Computed values

Ni5Cu [P-6m2], (11-20) surface, 3.7 Å film
functional: r2SCAN
surface energy: 2.28 J/m2

Al2S3 (aluminium sulphide) [R-3], substitutional germanium on the aluminum site (Ge_Al) (site 2 of 3), sublattice concentration 1/16
functional: LDA
remark: doubtful: it includes the strain energy of another functional's geometry
substitution energy: 2.84 eV